Within HSE06 ΔSCF, an O atom (bonded to 1 H at 0.96 Å, 1 Zn at 1.96 Å and 2 In at 2.20 to 2.36 Å; bonded to the added H; 3.1 Å into the amorphous InGaZnO4 from the interface) at an O vacancy with added H (charge +3; 2.1 Å into the amorphous InGaZnO4 from the interface) in a stack of amorphous Al₂O₃/amorphous InGaZnO₄ heterostructure (remark: atoms' shifts narrowly missed their lab check; one small model of the interface; includes a wider rearrangement of the stack; an unsure alignment; atoms move off their sites; the passivant doesn't stay bonded at the defect) is found to have a core-level O 1s binding-energy shift (relative to the same atom without the defect) of 2.49 eV.

one Na atom adsorbed on 6% biaxially tensile-strained free-standing pristine monolayer 1H-WSe₂ (where the atom settles on the sheet) was studied in r²SCAN+rVV10 (remark: the spin state depends on the k-mesh), where its Hirshfeld moment of Na equals 0.00 μB and its net spin moment equals 1 μB.